compound  space group  case  method  remark  result
rhombohedral Al4 Cu1 H3 O8  R$\bar{3}$m  -  r2SCAN  -  high-frequency dielectric constant 3.56; lowest zone-center optical phonon frequency 46 1/cm; maximum zone-center phonon frequency with LO-TO splitting 1982 1/cm; average polar-mode frequency ⟨ω⟩ 115 1/cm
orthorhombic Al1 Cs1 Mg1 P2  Cccm  temperature: 300  Boltzmann equation in r²SCAN  -  orientation-averaged phonon thermal conductivity at 300 K from r²SCAN Boltzmann transport calculations 4.49 W m⁻¹ K⁻¹; minimum over directions of the r2SCAN lattice thermal conductivity (LTC) at 300 K 1.22 W m⁻¹ K⁻¹; lattice thermal conductivity anisotropy κ$_{max}$/κ$_{min}$ at 300 K (r2SCAN) 5.5; mean phonon Γ/ω (r2SCAN, 300 K) 1.2 %; wave-like tunneling fraction of the lattice thermal conductivity at 300 K from the Boltzmann transport equation with r2SCAN 2.25 %
monoclinic Ag2 Te17  C2  (10$\bar{1}$) slab  r²SCAN+rVV10  may be polar  γ$_{surf}$ 0.30 J/m^2
tetragonal lithium aluminate  I4$_{1}$/amd  -  HSE06  -  calculated electronic band gap 8.10 eV
orthorhombic As1 Cd1 P1  Pna2$_{1}$  -  r²SCAN+rVV10  -  mean atomic volume 24.9 A^3/atom
TcGe  P213  spin-orbit: if heavy  r2SCAN  -  logarithmic average phonon frequency ω$_{log}$ in r2SCAN, including any spin-orbit correction 17.3 meV; r2SCAN London penetration depth λ$_{L}$ in the clean limit, including any SOC correction 85 nm; ξ$_{clean}$ (r²SCAN, incl. spin-orbit coupling correction, if any) 96 nm; relative spread of the superconducting gap over the Fermi surface (r2SCAN, with any SOC correction) 31 %; λ⟨ω²⟩ (r2SCAN, with any SOC correction) 222 meV²; clean-limit depairing current density 14 MA/cm²
monoclinic zinc cobaltite  P2/m  -  r2SCAN  -  E$_{f}$ -1.32 eV atom⁻¹
tetragonal Be3 Ge1 P2 Te2  P$\bar{4}$m2  -  r²SCAN+rVV10  -  mean atomic volume 19.7 A^3/atom
monoclinic yttrium oxyfluoride  P2/c  (110) slab  r2SCAN  -  valence band maximum below the vacuum level 6.05 eV
orthorhombic nickel pyrophosphate  Fdd2  -  r²SCAN+U  -  E$_{f}$ -2.07 eV atom⁻¹
Lu2I5Cl  C2  -  r2SCAN  -  mean atomic volume 54.1 A^3/atom
cubic Ba2 Ga1 O6 Ta1  Fm$\bar{3}$m  -  HSE06  -  mean atomic volume 13.0 A^3/atom
thortveitite-type Mg2As2O7  C2/m  -  HSE06  -  net magnetization 0.00 μB per atom
tetragonal Cu3 Te4 Zn1  I$\bar{4}$2m  -  r2SCAN  -  crystal density 6.18 g/cm3; E$_{compound}$ − E$_{competing}$ phases 48 meV/atom; crystal binding energy relative to isolated atoms 2.94 eV atom⁻¹; N(E$_{F}$) 0.64 per eV per atom
trigonal S4 Si1 Sr1 Zn1  P3$_{1}$  -  r²SCAN+rVV10  -  lowest zone-center optical phonon frequency 53 1/cm; maximum zone-center phonon frequency with LO-TO splitting 559 1/cm; average polar-mode frequency ⟨ω⟩ 164 1/cm
hexagonal As2 Ni1 Pr2  P6$_{3}$/mmc  -  r2SCAN  -  mean atomic volume 23.1 A^3/atom